Mg3HgSe4 (space group Pm)
functional: PET-OMat-S+D3(BJ) (machine-learned potential)
minimum optical phonon frequency ω_min at the Γ point (imaginary modes negative): 24.47 cm^-1

tetragonal MnAu2 (space group I4/mmm, tetragonal), (001) plane strained biaxially by -1.5%
functional: DFT-PBEsol
remark: doubtful
cell length c: 8.877 Å
distance from manganese to the furthest atom in its first coordination sphere: 3.026 Å
measured: unstrained MnAu2 (tetragonal, I4/mmm): a = 3.369, c = 8.756 Å